Simulation summary

When Al3Ta(110)-Al surface carrying an atomic F adlayer (surface cell area 1.4 nm²) is calculated with rev-vdW-DF2 (remark: the surface itself rearranges; lies above a mixture of thinner and denser layers in rev-vdW-DF2; may be far too high, as forms that rebuild the surface were set aside), the work function (12.9 per nm²) is 4.85 eV and the mean Bader charge per adsorbate (12.9 per nm²) is -0.92 e.
We ran PBEsol + Boltzmann transport with a constant mean free path on ScPtIn (P-62m) (r2SCAN structure) (remark: the same calculation in r2SCAN missed its lab check; so anisotropic that a polycrystal's value can lie far from the mean) and found that its apparent carrier density from the size of the mean Hall coefficient at 295 K is 1.36 ×10²² cm⁻³ and its Hall mobility at 295 K per nm of mean free path is 3.05 cm²/(V s).